{"formula": "Pd4Mg", "sg": "I4/m, tetragonal", "xc": "r2SCAN meta-GGA", "magnitude of e²qQ/h at the Pd site [MHz]": 28.8, "highest NQR transition frequency for Pd [MHz]": 8.48}
{"formula": "Sr2AuZnN", "sg": "P21/m", "xc": "r2SCAN meta-GGA", "volume-normalized absorption cross section of a small nanosphere in water (400–700 nm) [μm²/μm³]": 24, "volume-normalized absorption cross section of a small nanosphere in water (700–1350 nm) [μm²/μm³]": 13}